DFT results

PrNi2Bi2 (space group P4/nmm), (112) surface, no spin | r2SCAN+rVV10 | work function Φ 4.0 eV
monoclinic Cu8Fe2O5(PO4)4 (space group C2, #5) | r2SCAN+U | shear modulus μ 54 GPa | Young's modulus E 140 GPa
TbFe4B (space group P6/mmm) | DFT-r2SCAN | ΔHf -0.2 eV atom⁻¹
monoclinic Hf3ZrO (space group C2/m, #12) | anisotropic Eliashberg theory in r2SCAN | anisotropic Migdal–Eliashberg critical temperature Tc calculated with r²SCAN 0.1 K
rhombohedral Ni3PtGa4 (space group R3, #146), (11-23) face, without spin polarization | DFT-r2SCAN | specific surface energy 1.5 J m⁻²
monoclinic PbZrO4 (space group P2/c, #13), (010) face | r2SCAN+rVV10 | IP 7.3 eV
tetragonal Sr2HfO4 (space group P4_2/ncm, #138) | r2SCAN0 | calculated minimum direct band gap 6.66 eV | ρ 6.59 g/cm^3 | E_hull (compound itself excluded from the hull) 13 meV atom⁻¹
tetragonal TaVO4 (space group I4_1md, #109) | Boltzmann equation in r2SCAN (remark: without scattering by spins) | κL,max/κL,min at room temperature (r2SCAN, BTE) 1.05 | 300 K lattice thermal conductivity (LTC) in the lowest-κ direction from r2SCAN Boltzmann transport calculations 10.60 W/(m K) | mean phonon thermal conductivity at room temperature calculated with the r2SCAN functional 10.9 W/(m K)
orthorhombic CaNiSi2 (space group Cmcm, #63), spin-orbit: if heavy | phonons alone in r2SCAN, at 300 K | phonon-limited electrical resistivity at room temperature 18.93 μΩ cm | conduction-electron mean free path at room temperature calculated with r2SCAN plus any correction for spin-orbit interaction 7.4 nm
triclinic K2Ti12O25 (space group P1, #1) | GW (G₀W₀@r2SCAN) | calculated energy band gap 4.8 eV
InSnTe2 (space group R-3m) | r2SCAN, intrinsic part, bands filled at 300 K | intrinsic spin Hall conductivity calculated with r²SCAN 43 ħ/e S/cm
orthorhombic Rb2CuTaTe4 (space group Fddd, #70), (011) face | DFT-r2SCAN | specific surface energy 0.1 J m⁻²